Relaxed structures from a DFT study of these cases:
- solid Re(C8H7)(CO)3 (C8H7 has SMILES C1=Cc2ccc[c-]2C1); molecular crystal
- gaseous Re(C8H7)(CO)3 (C8H7 has SMILES C1=Cc2ccc[c-]2C1)

They can include metastable forms, forms that only their symmetry keeps from distorting, and reference structures, such as a clean host or a free molecule. Many lattices were held, and may come from another functional.

The crystal (Re(C8H7)(CO)3), relaxed in rev-vdW-DF2 with the lattice free:
{"group": "P-1", "cell": {"a": 6.04, "b": 6.753, "c": 12.383, "alpha": 93.45, "beta": 90.83, "gamma": 101.12}, "sites": [["C", "2i", 0.1586, 0.1369, 0.3223], ["C", "2i", 0.1804, 0.1645, 0.1065], ["C", "2i", 0.2061, 0.6946, 0.17], ["C", "2i", 0.2203, 0.6629, 0.3891], ["C", "2i", 0.2875, 0.7145, 0.2796], ["C", "2i", 0.3858, 0.1964, 0.6029], ["C", "2i", 0.3984, 0.7665, 0.1048], ["C", "2i", 0.4048, 0.7113, 0.4556], ["C", "2i", 0.4063, 0.1658, 0.8255], ["C", "2i", 0.4319, 0.7228, 0.7691], ["C", "2i", 0.4764, 0.1954, 0.7166], ["H", "2i", 0.037, 0.6283, 0.1394], ["H", "2i", 0.0508, 0.5939, 0.4116], ["H", "2i", 0.2364, 0.1068, 0.8518], ["H", "2i", 0.2563, 0.2913, 0.5996], ["H", "2i", 0.305, 0.0467, 0.566], ["H", "2i", 0.3949, 0.7682, 0.0169], ["H", "2i", 0.4071, 0.6907, 0.5423], ["O", "2i", 0.0475, 0.1849, 0.3924], ["O", "2i", 0.0829, 0.2367, 0.0414], ["O", "2i", 0.2783, 0.5864, 0.757], ["Re", "2i", 0.3363, 0.0404, 0.2112]]}

A free molecule (11 C, 7 H, 3 O and 1 Re atoms), relaxed in rev-vdW-DF2:
22
pbc="F F F"
H 3.031 -0.428 2.167
H 1.091 -2.195 2.046
H 2.261 1.436 0.411
H 1.639 1.891 2.002
H -3.088 0.71 0.09
H -2.115 -1.639 0.996
H -1.098 2.545 0.066
O 2.019 0.749 -2.626
O -2.329 0.432 -3.588
O -0.133 -3.129 -2.071
C 1.035 0.361 -2.126
C -1.62 0.17 -2.695
C -0.273 -2.007 -1.771
C 2.026 -0.242 1.792
C 1.033 -1.157 1.724
C 1.602 1.102 1.23
C -2.057 0.524 0.379
C -1.54 -0.729 0.85
C -0.995 1.501 0.352
C -0.146 -0.523 1.132
C 0.183 0.833 0.807
Re -0.525 -0.204 -1.167

A free molecule (11 C, 7 H, 3 O and 1 Re atoms), relaxed in rev-vdW-DF2:
22
pbc="F F F"
H 2.066 2.847 1.294
H 2.497 0.342 1.959
H 0.025 2.676 -0.424
H -0.642 2.902 1.198
H -2.264 -2.062 0.824
H 0.266 -2.24 1.753
H -2.733 0.474 0.006
O 0.26 1.195 -3.187
O -1.664 -2.819 -2.801
O 2.556 -2.254 -1.501
C 0.116 0.362 -2.376
C -1.06 -2.081 -2.124
C 1.522 -1.733 -1.335
C 1.353 2.03 1.188
C 1.583 0.74 1.522
C -0.024 2.225 0.582
C -1.541 -1.25 0.846
C -0.193 -1.351 1.329
C -1.79 0.098 0.395
C 0.394 -0.047 1.191
C -0.578 0.825 0.603
Re -0.149 -0.879 -0.941

A free molecule (11 C, 7 H, 3 O and 1 Re atoms), relaxed in rev-vdW-DF2:
22
pbc="F F F"
H 2.692 -1.452 2.154
H 0.244 -2.393 2.099
H 2.63 0.517 0.347
H 2.253 1.208 1.931
H -2.629 1.801 0.113
H -2.55 -0.738 1.042
H -0.097 2.76 -0.013
O 2.016 -1.353 -2.154
O -0.854 1.744 -3.667
O -2.366 -2.229 -2.379
C 1 -0.862 -1.84
C -0.743 1.039 -2.74
C -1.669 -1.392 -1.952
C 1.819 -0.922 1.777
C 0.56 -1.413 1.745
C 1.91 0.471 1.182
C -1.731 1.252 0.384
C -1.687 -0.097 0.88
C -0.379 1.762 0.316
C -0.319 -0.409 1.148
C 0.482 0.732 0.779
Re -0.581 -0.027 -1.156
